the Hf site occupied by La in a stack of amorphous HfO$_2$ between two TiN(001) contacts with an extra 5.2 O per nm² (within the amorphous HfO$_2$ layer, d = 5.8 Å from the electrode's outermost plane, interface 1, 7 O neighbours, 8.6×10¹³ cm^-2) was studied in LAK (remark: one site in one model), where its charge state at the electrode's Fermi level equals -1 e, its number of Bader electrons that the electrode gains from the defect equals -0.33 and its Bader charge of the La atom equals 2.16 e.
Within PBEsol on HSE06 geometries, the point defect $\mathrm{Os_{Ga}}$ in monoclinic InGaZnO$_4$ (space group P2/m, #10) (Ga and Zn ordered in rows, charge +2, spin 1/2, about Cs symmetry, nucleus: In with 6 O at 2.15 to 2.28 Å, 3.72 Å from the atom with the most spin) (remark: the isotropic part lacks core polarization) is found to have an isotropic ¹¹⁵In hyperfine coupling a of 21.9 MHz and an axial ¹¹⁵In hyperfine coupling b (A∥ = a + 2b) of -0.31 MHz.
the gas-phase ion-pair formation e⁻ + (CH2SiCl2)2 → C2H3Cl4Si2⁺ (SMILES Cl[Si]1(Cl)[CH][Si](Cl)(Cl)C1) (rearranged) + H⁻ + e⁻ (parent molecule: 1,1,3,3-tetrachloro-1,3-disilacyclobutane) was studied in CCSD(T)//ωB97X-D3(BJ) (remark: not checked against measurements), where its thermochemical threshold energy at 0 K equals 11.99 eV.
The etch reaction LaF3(s) + CH3OH(g) → LaF2(OCH3)(g) + HF(g) of LaF$_3$(s) (space group P-3c1) was studied in HSE06-D3(BJ)//r2SCAN+rVV10 (remark: only r2SCAN+rVV10 has a lab check's verdict), where its overall reaction energy per atom removed equals 5.00 eV.
oxygen atom at a regular site near the amorphous Al$_2$O$_3$/amorphous InGaZn$_4$O$_7$ interface (1.3 Å into the amorphous Al2O3 from interface 2, total charge +1, reaction: O-H → H on another O, sought towards the channel's middle) was studied in HSE06 + transition-state theory with a kT/h prefactor (remark: one path at one site in one model; the products have a lower arrangement; not checked against measurements), where its log10 of the zero-point-corrected reverse rate per second (at 125 °C) equals 10.5 and its log10 of the zero-point-corrected reverse rate per second (at 400 °C) equals 11.7.
Within scalar-relativistic CCSD(T), the Zr + Lu system (two neutral atoms in free space) (zero of energy at infinitely separated atoms, lowest electronic state obtained) (remark: not checked against measurements) is found to have an interaction energy (1.8 Å apart) of 4.943 eV and an interaction energy (2.4 Å apart) of -1.023 eV.
Within r2SCAN-D4//ωB97X-D3(BJ), gaseous NbO2Cl (name: chlorodioxoniobium) (remark: not checked against measurements) is found to have a vertical ionization energy of 10.82 eV, an adiabatic ionization energy of 10.47 eV, a vertical electron affinity of 2.23 eV, an adiabatic electron affinity of 2.43 eV and an anion vertical detachment energy of 2.56 eV.
The reaction Br(g) → Br(surface) on Br/Si(100), coverage 13.5 Br nm⁻², adsorbed on the clean p(2×2) buckled-dimer reconstruction (in-plane supercell area: 1.18 nm2) was studied in RPBE//r2SCAN+rVV10 (remark: r2SCAN+rVV10 missed its lab check on metals; a rebuilt layer, which a real surface needn't reach), where its mean reaction energy (from zero up to this coverage) equals -2.33 eV.